Simulation summary

crystal	space group	system	method	remark	result
hydroxyl-terminated monoclinic-phase HfO<sub>2</sub>(-111) carrying 2.3 singly coordinated and 2.3 bridging OH groups per nm², after 3.1 OH groups per nm² were each replaced by one Cl	-	lateral cell area of 1.31 nm²	r2SCAN+rVV10	-	mean Bader charge of added Cl bonded to 2 Hf -0.71 e; average Cl–Hf distance for added Cl with 2 bonded Hf neighbours 2.705 angstrom
substitutional fluorine impurity (F_O) in amorphous In-Ga-Zn-O of composition In:Ga:Zn = 3:1:1	-	former O site (originally 3 × Zn at 1.96/2.06/2.14 Å, 1 × In at 2.08 Å)	HSE06 hybrid DFT	a learned potential made the glass; not checked against measurements; one site in one model; the ion has left its site, so it's more like an interstitial near a neutral vacancy	E<sub>CBM</sub> - E(+/−) -0.83 eV
rutile germanium(IV) oxide	-	P<sub>O</sub> center	DD-RSH-CAM	-	nearest-neighbour distance d<sub>NN</sub> of P (neighbour: O), charge +5 1.61 angstrom; off-center displacement of P (charge state +5) 1.53 angstrom; nearest-neighbour distance d<sub>NN</sub> of P (neighbour: O), charge +3 1.64 angstrom; off-center displacement of P (charge state +3) 1.28 angstrom; nearest-neighbour distance d<sub>NN</sub> of P (neighbour: Ge), charge 0 2.13 angstrom; off-center displacement of P (charge state 0) 0.26 angstrom
gaseous GaH(NH2)	-	name: amidohydridogallium	binary-encounter-Bethe (BEB) theory on Hartree-Fock orbitals with an ωB97M-V threshold	not checked against measurements	Maxwellian electron-impact ionization rate coefficient at T<sub>e</sub> = 2 eV 3.8e-16 m³/s; Maxwellian electron-impact ionization rate coefficient at T<sub>e</sub> = 3 eV 2.3e-15 m³/s; Maxwellian electron-impact ionization rate coefficient at T<sub>e</sub> = 5 eV 1.1e-14 m³/s; Maxwellian electron-impact ionization rate coefficient at T<sub>e</sub> = 10 eV 5e-14 m³/s
Mg<sub>2</sub>Sr Laves phase	-	r2SCAN lattice parameters and atomic positions	LAK + Boltzmann transport with a constant mean free path	not checked against measurements	transverse orbital magnetoresistance ratio averaged over three axes for field times mean free path of 100 T nm 5.2 %; transverse orbital magnetoresistance ratio averaged over three axes for field times mean free path of 1000 T nm 100 %; longitudinal orbital magnetoresistance Δρ/ρ at Bℓ = 100 T nm, averaged over three axes 2.1 %; longitudinal orbital magnetoresistance Δρ/ρ at Bℓ = 1000 T nm, averaged over three axes 24 %
aqueous cleavage of the Hf-O bond of Hf(OH)3-OZr(OH)3 (a cluster model of doped or mixed HfO2) by HF2⁻	-	explicit solvation by 3 extra H2O, etchant conc. 1 M, alternate mechanism to the lowest found, via initial addition of the new ligand to the metal	PBE0-D3(BJ)/SMD//B3LYP-D4	this method missed its lab check; the metal has fewer neighbors than in many solids, so may react far more easily than its film; the metal may hold too few waters; ωB97M-V's barriers on metals are below measured ones; forms with a further bridge, which can be much lower, were left out	free energy of activation ΔG<sub>act</sub> (25 °C, max. rise from reactants or any prior minimum) 59.7 kJ mol⁻¹
second transition state in the aqueous oxidation of the Si-C bond of Si(OH)3-CH2SiH3 (a cluster model of SiC or SiCO) by H2O2 with F⁻	-	3 further explicit waters, etchant at 1 mol/L, its parts already together, multistep oxidation; at this point: C-O forms, Si-C breaks, O-O breaks and H transfer	ωB97M-V/SMD//B3LYP-D4	-	Wiberg bond index of the Si–C bond to the leaving group 0.49; q<sub>IAO</sub>(central Si) 1.79 e; intrinsic atomic orbital (IAO) charge of the departing carbon -1.00 e
the reaction MoCp(CO)2(NO)* + O* → MoCp(CO)(NO)* + CO2* on Mo(110)	-	-	RPBE//rev-vdW-DF2	only an estimate, as no saddle converged	transition-state energy relative to the separately adsorbed reactants 2.47 eV
H2O adsorbed on GaAs(110), with one OH on each top Ga and one H on each top As	-	coverage 0.74 per nm², reacted: split into OH2 (with H from the surface, unbound) and H (on O), 1 O-H bond opened	rev-vdW-DF2//r2SCAN+rVV10	not checked against measurements; the surface is metastable, as it has a lower form; other products may be lower	energy of reactive adsorption from the gas phase, negative for exothermic adsorption -1.10 eV
trigonal yttrium oxide fluoride	-	Cu<sub>i</sub> center	DD-RSH-CAM	-	nearest-neighbour distance d<sub>NN</sub> of Cu (neighbour: O), charge +3 1.97 angstrom; nearest-neighbour distance d<sub>NN</sub> of Cu (neighbour: O), charge +2 1.88 angstrom; nearest-neighbour distance d<sub>NN</sub> of Cu (neighbour: O), charge +1 2.03 angstrom; nearest-neighbour distance d<sub>NN</sub> of Cu (neighbour: O), charge -1 2.41 angstrom
bare TiN(100)	-	reaction [CH3O]* + Hf(NMe2)4 → NMe2* + [CH3O]Hf(NMe2)3 (Hf(NMe2)4 = tetrakis(dimethylamido)hafnium) at a full inhibitor layer of trimethoxy(propyl)silane (bound by Si(nPr)(OMe)3 → SiC5H13O2* + CH3O*; 1.7 per nm²), less one molecule per cell,, 1.78 nm² cell	optB88-vdW//r2SCAN+rVV10	not checked against measurements; in the adsorbed product the ligand only bridges to the surface	reaction energy from the separated reactants to the adsorbed products -1.26 eV
a-InGaZnO<sub>4</sub>	-	O atom (bonded to 1 In and 3 Zn at 1.90 to 2.18 Å), non-defective cell, melt-quench realization 8	r2SCAN with semicore states	such values missed their lab check; a learned potential made the glass	¹⁷O C_Q 0.59 MHz
GaF<sub>3</sub>(01-12) surface at a six-coordinate site	-	reaction Ga* + 3 F* + 3 CH4(g) → Ga vacancy + Ga(CH3)3(g) + 3 HF(g) at a top Ga atom (originally bonded to 6 F), lateral cell area of 2.01 nm²	r2SCAN+rVV10	this method missed its lab check on which materials etch	overall reaction energy per removed atom 7.70 eV
single gas-phase pair of neutral He and Ba atoms	-	best candidate found for the electronic ground state	scalar-relativistic r2SCAN	-	HOMO level at 1.4 Å separation -3.18 eV; HOMO level at 1.5 Å separation -3.13 eV; HOMO level at 1.6 Å separation -3.08 eV; HOMO level at 1.8 Å separation -3.02 eV; HOMO level at 2 Å separation -2.99 eV; HOMO level at 2.2 Å separation -2.99 eV
cubic BAs	F-43m	Cl on As's site, neutral, 2 unpaired electrons, 1e20 defects/cm³, 300 K, relaxation-time approximation	r2SCAN + T-matrix and Boltzmann transport	this method missed its lab check; leaves out scattering by the defect's spin or reorientation	50% accumulation frequency of the lattice thermal conductivity 2.6 THz; Λ<sub>ph</sub> at 50% cumulative κ<sub>ph</sub> 250 nm
interstitial O in amorphous In-Ga-Zn oxide (In:Ga:Zn = 4:1:1)	-	Fermi level at the conduction band minimum, against ½O2	HSE06 (relaxed in HSE06)	a learned potential made the glass; not checked against measurements, and a related check on crystals missed	σ of the defect formation energy E^f over all sampled sites for q = 0 0.28 eV; σ of the defect formation energy E^f over all sampled sites for q = -1 0.26 eV; σ of the defect formation energy E^f over all sampled sites for q = -2 0.39 eV
amorphous gallium zinc oxide with an atomic Ga:Zn ratio of 1:2	-	Ga atom (bonded to 4 O; 3.77 Å from the defect) at an O vacancy (charge +2; the missing O was bonded to 1 Ga and 3 Zn; nearest metals Ga at 2.1 Å, Zn at 2.2 Å, Zn at 2.4 Å, Zn at 3.1 Å and Zn at 3.1 Å)	LAK on r2SCAN geometries	such values missed their lab check; a learned potential made the glass	C_Q (e²qQ/h) of ⁷¹Ga 20.9 MHz
an isolated pair of neutral P and Ca atoms	-	lowest electronic state found	scalar-relativistic r2SCAN	-	energy of the next electron configuration found above the lowest at 1.1 Å separation 0.59 eV; energy of the next electron configuration found above the lowest at 1.2 Å separation 0.97 eV; energy of the next electron configuration found above the lowest at 2 Å separation 0.61 eV; energy of the next electron configuration found above the lowest at 2.2 Å separation 0.05 eV
aqueous conversion of [Ce(NH2OH)(H2O)7]³⁺ (dodecahedral, doublet, ligand bound by 1 O on N, protonated at amine N) to [Ce(NH2OH)(H2O)8]³⁺ (capped square antiprismatic, doublet, ligand bound by 1 O on N, protonated at amine N)	-	balanced by liquid water; ligand, in any protonation state: hydroxylamine	LC-ωPBE-D3(BJ)/SMD//B3LYP-D4 with no outer waters	not checked against measurements	ΔG° at 25 °C 3.2 kJ mol⁻¹
amorphous indium gallium oxide with an atomic In:Ga ratio of 1:2	-	O atom (bonded to 3 In and 1 Ga; 3.31 Å from the defect) at an O vacancy (charge +2; the missing O was bonded to 2 In and 1 Ga; nearest metals Ga at 2.1 Å, In at 2.4 Å, In at 2.7 Å, Ga at 3.0 Å and Ga at 3.4 Å)	LAK on r2SCAN geometries	such values missed their lab check; a learned potential made the glass	¹⁷O C_Q 2.78 MHz
the reaction cyclo[C(CH2)CHCHCHCH]* + O* → cyclo[C(CH)CHCHCHCH]* + OH* on Rh(111)	-	-	harmonic transition-state theory on RPBE//rev-vdW-DF2	-	log10 of the forward reaction rate per site in s⁻¹ at unit coverages and 200 °C -3.6; log10 of the forward reaction rate per site in s⁻¹ at unit coverages and 300 °C -0.7; log10 of the forward reaction rate per site in s⁻¹ at unit coverages and 400 °C 1.4; lg(k<sub>rev</sub>/s⁻¹) at 300 °C, site-normalised, unit coverages 6.4
W/C/W sandwich with bcc (110) leads and an C coverage of 12.3 atoms/nm²	-	written bottom/top, parallel close-packed rows	GGA-PBEsol	the same calculation in r2SCAN missed its lab check; an idealized interface; the parted faces rebuild	W<sub>sep</sub>,min 5.61 J/m2
c-elemental silicon	-	S<sub>Si</sub>-S<sub>Si</sub>, charge +2, atom: Si with 1 S at 2.29 Å and 3 Si at 2.33 to 2.37 Å, 2.3 Å from the defect	r2SCAN ΔSCF	such values missed their lab check; one k-point can split like atoms by about 0.3 eV; the frozen core may make Si's shifts 10 to 20% too large	ΔE<sub>B</sub>(Si 2p) relative to the perfect crystal 1.40 eV; initial-state component of the silicon 2p XPS chemical shift, referenced to the defect-free host 1.38 eV; final-state term of the Si 2p CLS (referenced to the defect-free bulk) 0.02 eV
wurtzite aluminium nitride	-	Zn diffusing interstitially, path: the lowest for long-range travel within one plane, charge 0	r2SCAN meta-GGA	a rival form or path lies close; not checked against measurements	lowest principal component of the activation elastic dipole tensor, transition state minus the orientation average of the ground state (positive if the crystal expands) -1.3 eV; middle eigenvalue of ΔP = P<sub>saddle</sub> − ⟨P<sub>ground</sub> state⟩, with ⟨ ⟩ the average over orientations (positive for lattice expansion) 1.4 eV; largest principal value of the saddle-point elastic dipole tensor relative to the orientationally averaged ground-state dipole tensor (positive for lattice expansion) 5.0 eV